First-principles data

1. InAsSe (No. 62), point defect Va_Se^0: r²SCAN+rVV10 change in net spin moment caused by a single vacancy 0.00 μ_B
2. Ta11MoSi24(110) surface (No. 5): DFT-r2SCAN surface energy per unit area 2.14 J/m²
3. scheelite strontium tungstate (No. 88): DFT-r2SCAN position of the hole polaron level relative to the valence band edge 1.78 eV, stabilisation energy of the self-trapped hole relative to the delocalised hole 0.541 eV
4. Mg2GaSbN4 (No. 31): DFT-r2SCAN position of the hole polaron level relative to the valence band edge 0.53 eV, stabilisation energy of the self-trapped hole relative to the delocalised hole 0.153 eV
5. Sr3Al2O6 (tristrontium aluminate) (No. 139): r²SCAN (on a learned potential's structures, which DFT didn't relax again where its forces were small, with any size correction from that potential's own relaxations) activation barrier for oxygen vacancy migration in three dimensions 5.88 eV
6. Zn3BeO4 (I-42m), Au on Zn's site: the study of a defect (r²SCAN, against HSE06's band edges) ΔH_f of the defect at E_F = E_VBM + E_g/2 in its most favorable growth limit 2.41 eV
7. Fe2Co2Al (R-3m): DFT-r2SCAN formation energy per atom -0.31 eV atom⁻¹
8. Y4IrSi3 (No. 25), point defect Va_Y^0: DFT-r2SCAN change in net spin moment caused by a single vacancy -1.22 μ_B
9. AlGeP (No. 156): r²SCAN+rVV10 net spin moment 0.00 μ_B/atom
10. Ba3MgSi2O8 (No. 15): DFT-r2SCAN formation energy per atom -3.22 eV atom⁻¹
11. Li2SiOS2 (No. 36): DFT-HSE06 calculated VBM–CBM gap 4.70 eV
12. BaPd2Se4(001) surface (No. 11): BEEF-vdW, on RPBE's structures O adsorption energy (BEEF-vdW) 1.20 eV, E_ads of CO (BEEF-vdW) -0.41 eV, ΔΔE_ads(O − CO) from DFT with BEEF-vdW 1.61 eV
13. TbMgGa3 (No. 63): DFT-r2SCAN modulus of elasticity in shear 45 GPa, E 112 GPa
14. BaSm2O4 (No. 62): DFT-r2SCAN density 7.19 g cm⁻³, energy relative to the most stable decomposition products -27 meV/atom
15. K2NiF4-type Sr2FeO4: r²SCAN+U (remark: the magnetic order is undecided) net spin moment 0.57 μ_B/atom
16. LuGaO3 (P63cm): a search for surface states (r²SCAN) calculated extension of empty surface states into the gap from the conduction band edge 0.00 eV, calculated extent of occupied surface states into the band gap 0.15 eV, calculated total extent of surface states into the band gap 0.15 eV